Si5Ge3Sn2 (#8) by DFT (r2SCAN) → average distance from Sn to its 4 nearest neighbors 2.594 angstrom
Si5Ge3SnC (#8) by DFT (r2SCAN) → average distance from Sn to its 4 nearest neighbors 2.535 angstrom, average distance from C to its 4 nearest neighbors 2.090 angstrom
Sn2GeSi3C2 (#25) by DFT (r2SCAN) → average distance from Sn to its 4 nearest neighbors 2.460 angstrom
Si8C2SnGe5 (#42) by DFT (r2SCAN) → average distance from Sn to its 4 nearest neighbors 2.486 angstrom
Sn2PbTeO4Br2 (#38) by hybrid DFT (HSE06) → average distance from Sn to its 4 nearest neighbors 2.361 angstrom